DFT results

Q: What does HLE16 give for Y3CoAlS7 (No. 173)?
A: The total magnetic moment per atom is 0.25 μ_B/atom.

Task: estimate the rev-vdW-DF2 result for Cr3MnSe8 (R-3m) (-1.5% biaxial strain in the (0001) plane).
Answer: total magnetic moment per atom 0.80 μ_B/atom

Task: estimate the r2SCAN result for UIrGa5 (No. 123).
Answer: total magnetic moment per atom 0.00 μ_B/atom

Task: estimate the SCAN+rVV10 result for ScVTa2O8 (No. 3) ((001) in-plane biaxial strain of -1.5%).
Answer: total magnetic moment per atom 0.17 μ_B/atom

Task: estimate the HSEsol result for NiO (No. 139) (↑↑↓ spin order).
Answer: total magnetic moment per atom 0.33 μ_B/atom

Task: estimate the MS2 result for MnFePtNi (Pmmm).
Answer: total magnetic moment per atom 0.00 μ_B/atom

Q: What does WC give for β-Fe2PO5 (remark: not the ground state)?
A: The total magnetic moment per atom is 1.12 μ_B/atom.

Task: estimate the r2SCAN result for RuRh3Co2 (P3m1).
Answer: total magnetic moment per atom 0.76 μ_B/atom

Task: estimate the WC result for VSe (No. 194) (remark: not the ground state).
Answer: total magnetic moment per atom 1.29 μ_B/atom

Task: estimate the PBEsol result for H4FeO2Br2 (No. 12).
Answer: total magnetic moment per atom 0.44 μ_B/atom

Q: What does BEEF-vdW give for MnS6F2 (C2/m) (spins alternating (110) planes)?
A: The total magnetic moment per atom is 0.00 μ_B/atom.

Task: estimate the PBEsol result for Cu2CrGeSe4 (I-42m) (-3% biaxial strain in the (001) plane).
Answer: total magnetic moment per atom 0.42 μ_B/atom